Calculated properties

the reaction 2 Ni(PF3)4(g) + 27 AlH3(N(CH3)3)(g) → Ni2Al3(s) + 24 AlF(g) + 27 N(CH3)3(g) + 57/2 H2(g) + 8 PH3(g) was studied in CCSD(T) with measured sublimation enthalpies and rev-vdW-DF2's formation energy of the solid, where its enthalpy of reaction at 298 K equals 16.65 eV.
Within r2SCAN molecular dynamics, one impact of a neutral 25 eV Ar atom on α-cristobalite SiO₂(101) with 4.9 Si–H groups/nm² (incidence normal to the surface, impact site 0.1 Å from the uppermost Si atom, passing 0.68 Å from H sitting 1.3 Å above the top and 0.10 Å from Si sitting at the top, target at 0 K, depths relative to the host's topmost atom, positive down) (remark: the total energy wasn't well conserved; one trajectory, not a mean) is found to have a potential energy change at 51.2 fs of 12.48 eV, a potential energy change at 78.4 fs of 15.77 eV, a potential energy change at 103.8 fs of 14.96 eV, a potential energy change at 143.9 fs of 9.24 eV and a potential energy change at 345.1 fs of 6.80 eV.
Within RPBE//rev-vdW-DF2, SiH₂Br₂* → SiH₂Br* + Br* on Si-terminated HfSi(210) (b < c < a) (remark: not checked against measurements) is found to have a ΔrE for separately adsorbed species of -0.60 eV.
Within RPBE ΔSCF on r2SCAN+rVV10 geometries, a C atom (bonded to H and 2 C) of intact adsorbed Pt(MeCp)Me3 on (2×2)-O/Ru(0001) (0.25 ML, hcp hollow) (adsorbate coverage of 0.99 per nm²) (remark: not checked against measurements; partly dissociated, with a bond stretched by over 18%) is found to have a core-level C 1s binding-energy shift (relative to C bonded to H, 2 C and Pt in gaseous Pt(MeCp)Me3, 1.43, 1.43 and 2.33 Å from its heavy neighbours, after adding the adsorbate-free surface's work function) of -1.62 eV.
Zn on Si's site next to interstitial Ni in diamond cubic Si (space group Fd-3m) (charge 0, spin 1, about C3v symmetry, nucleus: Si with 4 Si at 2.36 to 2.37 Å, 2.97 Å from the atom with the most spin, mean of 3 alike) was studied in HSE06 hybrid DFT (remark: the ground state is unsure; the isotropic part lacks core polarization), where its isotropic ²⁹Si hyperfine parameter A_iso equals -10.5 MHz and its anisotropic ²⁹Si hyperfine constant b (A∥ = a + 2b) equals -1.00 MHz.
the first transition state in the aqueous cleavage of the Si-O bond of Si(NH2)2(OH)-OSiH3 (a cluster model of silicon oxynitride) by HO2⁻ (keeping its O-O bond) (3 further explicit waters, etchant at 1 mol/L, associative path; at this point: Si-O forms and H transfer) was studied in B3LYP-D4/C-PCM, where its Si–O(leaving group) distance equals 1.708 Å, its imag. freq. (abs. value) equals 98 cm-1, its silicon–oxygen separation along the forming bond equals 2.161 Å and its bond angle between the attacking and departing groups equals 178 degrees.
(CH₃)₂NNH₂* dissociation to CH₃N(CH₂)NH₂* + H* on CO/Ir(111) with 7.8 CO species/nm² (slab cell with a surface area of 1.03 nm²) was studied in harmonic transition-state theory on RPBE//rev-vdW-DF2 (remark: the layer rearranges into a higher form than its reference, and a lower one may exist; any barrier to entering the layer is left out; may be too fast, as any rise to the separated fragments isn't counted), where its decadic logarithm of the reactive sticking coefficient at 300 °C in the absence of blocking by the layer equals -26.6.
A substitutional rhodium impurity at the gallium site in zinc blende AsGa (space group No. 216) was studied in HSE06 hybrid DFT (remark: unreliable, as a larger cell changes the relaxation energy greatly), where its relaxation energy E_rel (hole capture, initial charge -1) equals 0.21 eV.
The etch step (*N)2Si(OH)2 + H2O(g) → (*N)Si(OH)3 + *NH (H2O breaking the Si-N back bond; once the site has reacted with 1 H2O) on β-Si₃N₄(10-10) slab capped with 4.5 NH₂/nm² and 4.5 NH/nm² (A_cell = 1.32 nm²) was studied in HSE06-D3(BJ)//r2SCAN+rVV10 with a ωB97M-V cluster correction (remark: r2SCAN+rVV10 missed its lab check on barriers; a lower path may exist), where its E(TS) − E(adsorbed reactants) equals 2.45 eV, its transition-state energy relative to the separated reactants equals 1.84 eV and its backward barrier equals 2.04 eV.
Within r2SCAN ΔSCF on HSE06 geometries, an O atom (bonded to 2 Al at 1.76 to 1.78 Å with an angle of 127°; 4.8 Å from the defect's centre; 1.0 Å into the amorphous Al2O3 from the interface) at an O vacancy (charge 0; 1.0 Å into the amorphous Al2O3 from the interface) in a stack of amorphous Al₂O₃ film on a β-Ga₂O₃(-201) substrate (remark: atoms' shifts narrowly missed their lab check; one small model of the interface; the glass has partly ordered) is found to have an O 1s BE shift vs. the same atom without the defect of 0.04 eV.
Within r2SCAN+rVV10, a freestanding (100)-oriented HfO₂ thin film 6 cation layers thick, cut from the ferroelectric orthorhombic Pca2_1 phase (polar axis along c, each face with 2 extra O in peroxide form per 25 Å² surface cell) (remark: not checked against measurements; the bare film is only metastable) is found to have a surface peroxide formation energy E_f per extra O atom (bare slab reference, O₂ reservoir, negative if favorable) of 0.306 eV and an ionization energy shift with respect to the bare film (referenced to the bulk band edge, average of both faces) of 1.09 eV.
Within HISS, a Si dangling bond (backed by three Si) near the interface of HfO2 on Si(001) (0.6 Å into the Si from interface 1, the upper (001) face of Si against HfO2, total charge 0, reaction: Si-H + HF → Si-F + H2) (remark: one path at one site in one model; an end point may not be fully relaxed; more than one step, with one saddle converged; not checked against measurements) is found to have a ΔETS relative to a lone neutral passivated DB and HF gas of 1.64 eV.
the reaction NH3* → NH2* + H* on Mo(110) precovered with 1.1 PhMe per nm² (1.75 nm² cell) was studied in harmonic transition-state theory on rev-vdW-DF2 (remark: this method missed its lab check on clean surfaces' barriers), where its 200 °C forward rate constant, log10(k/s⁻¹) equals 6.7, its 300 °C forward rate constant, log10(k/s⁻¹) equals 7.6, its 400 °C forward rate constant, log10(k/s⁻¹) equals 8.3 and its log10 of the backward rate constant in site⁻¹ s⁻¹ at 300 °C and unit coverages equals -0.7.
An In atom (bonded to 5 O at 2.08 to 2.15 Å) in amorphous In-Zn oxide (In:Zn = 2:1) (defect-free, quenched sample 7) was studied in LAK on r2SCAN geometries (remark: such values missed their lab check, which had only other elements; a learned potential made the glass), where its ¹¹⁵In quadrupolar coupling constant C_Q equals 204 MHz.
the aqueous cleavage of the Sc-N bond of ScCl2(H2O)-NHSc(OH)2(H2O) (a cluster model of ScN) by HCl (3 further explicit waters, etchant at 1 mol/L, its parts already together, a path on which the metal first binds the new group) was studied in B3LYP-D4/C-PCM (remark: this method missed its lab check; the metal has fewer neighbors than in many solids, so may react far more easily than its film; the metal may hold too few waters; ωB97M-V's barriers on metals are below measured ones; forms with a further bridge, which can be much lower, were left out), where its G(top) − G(bottom) at 25 °C for the two points that set the ωB97M-V barrier equals 69.2 kJ mol⁻¹.
polar orthorhombic (Pca21) Hf₀.₅Zr₀.₅O₂ with Lu on 6.25% of the cation sites and compensating vacancies on 1.56% of the O sites (uniform cation-plane-crossing switching path through Pbcm (oxygen crosses), (001) film, ε_biax = -2%, one quasirandom Hf₁₅Zr₁₅Lu₂O₆₃ cell) was studied in DFT-LDA (remark: not checked against measurements), where its barrier height for polarization switching equals 133.8 meV per formula unit, its E_reversed − E_initial (dopants fixed in place) equals 2.2 meV per formula unit and its spontaneous polarisation along c, taken as half the switched charge equals 66.7 μC/cm².